[r²SCAN+rVV10] amorphous Si74Mg18B8 oxynitride with 15% N (remark: a learned potential made the glass): density = 2.512 g/cm³, Young's modulus = 96.2 GPa, mean coordination of the cations = 4.03, mean bond length = 1.715 Å, formation energy = -2.60 eV/atom
[r²SCAN+rVV10] amorphous Ge₄₅S₃₅Sb₂₀ (remark: a learned potential made the glass): density = 4.467 g/cm³, Young's modulus = 40.0 GPa, mean coordination = 3.14, mean bond length = 2.485 Å, formation energy = -0.0554 eV/atom
[r²SCAN+rVV10] amorphous Si₀.₇₂Na₀.₂₁Zr₀.₀₇O₁.₆₈₅ (remark: a learned potential made the glass): density = 2.579 g/cm³, Young's modulus = 64.4 GPa, mean coordination of the cations = 4.39, mean bond length = 1.869 Å, formation energy = -2.94 eV/atom
[r²SCAN+rVV10] amorphous Si43Se57 (remark: a learned potential made the glass): density = 3.215 g/cm³, Young's modulus = 21.7 GPa, mean coordination = 2.87, mean bond length = 2.309 Å, formation energy = -0.301 eV/atom
[r²SCAN+rVV10] amorphous Zr84Y16 oxide (remark: a learned potential made the glass): density = 5.495 g/cm³, Young's modulus = 139 GPa, mean coordination of the cations = 6.58, mean bond length = 2.164 Å, formation energy = -3.70 eV/atom
[r²SCAN+rVV10] amorphous Ge₂₆Te₇₄ (remark: a learned potential made the glass): density = 5.412 g/cm³, Young's modulus = 20.0 GPa, mean coordination = 2.61, mean bond length = 2.701 Å, formation energy = 0.0724 eV/atom
[r²SCAN+rVV10] amorphous Zn₀.₃₃Sn₀.₂₆In₀.₂₁Ga₀.₂O₁.₄₆₅ (remark: a learned potential made the glass): density = 6.084 g/cm³, Young's modulus = 105 GPa, mean coordination of the cations = 5.10, mean bond length = 2.039 Å, formation energy = -1.76 eV/atom
[r²SCAN+rVV10] amorphous Ta53Si24Al23 oxide (remark: a learned potential made the glass): density = 5.597 g/cm³, Young's modulus = 86.9 GPa, mean coordination of the cations = 4.82, mean bond length = 1.841 Å, formation energy = -3.03 eV/atom
[r²SCAN+rVV10] amorphous Y44Hf36Al20 oxide (remark: a learned potential made the glass): density = 6.458 g/cm³, Young's modulus = 129 GPa, mean coordination of the cations = 6.02, mean bond length = 2.152 Å, formation energy = -3.69 eV/atom
[r²SCAN+rVV10] amorphous Hf₀.₅₈Al₀.₂₉La₀.₁₃O₁.₇₉ (remark: a learned potential made the glass): density = 7.609 g/cm³, Young's modulus = 142 GPa, mean coordination of the cations = 5.99, mean bond length = 2.100 Å, formation energy = -3.62 eV/atom
[r²SCAN+rVV10] amorphous Ge₃₀Se₄₂Si₂₈ (remark: a learned potential made the glass): density = 4.062 g/cm³, Young's modulus = 42.6 GPa, mean coordination = 3.17, mean bond length = 2.396 Å, formation energy = -0.121 eV/atom
[r²SCAN+rVV10] amorphous Al₀.₃₉Zr₀.₃₉Ga₀.₁₇Ti₀.₀₅O₁.₇₂ (remark: a learned potential made the glass): density = 4.549 g/cm³, Young's modulus = 132 GPa, mean coordination of the cations = 5.39, mean bond length = 1.983 Å, formation energy = -3.21 eV/atom
[r²SCAN+rVV10] amorphous Si₀.₆₂La₀.₃₈O₁.₈₁ (remark: a learned potential made the glass): density = 4.139 g/cm³, Young's modulus = 75.7 GPa, mean coordination of the cations = 5.27, mean bond length = 2.097 Å, formation energy = -3.31 eV/atom
[r²SCAN+rVV10] amorphous Ge₁₂Sb₁₉Te₆₉ (remark: a learned potential made the glass): density = 5.693 g/cm³, Young's modulus = 20.2 GPa, mean coordination = 2.59, mean bond length = 2.805 Å, formation energy = 0.0301 eV/atom
[r²SCAN+rVV10] amorphous Al₀.₆₁Y₀.₃₉O₁.₅ (remark: a learned potential made the glass): density = 4.034 g/cm³, Young's modulus = 122 GPa, mean coordination of the cations = 5.23, mean bond length = 2.045 Å, formation energy = -3.48 eV/atom
[r²SCAN+rVV10] amorphous Sn₀.₄₆Zn₀.₃₅W₀.₁₉O₁.₈₄ (remark: a learned potential made the glass): density = 6.449 g/cm³, Young's modulus = 93.9 GPa, mean coordination of the cations = 5.30, mean bond length = 2.006 Å, formation energy = -1.83 eV/atom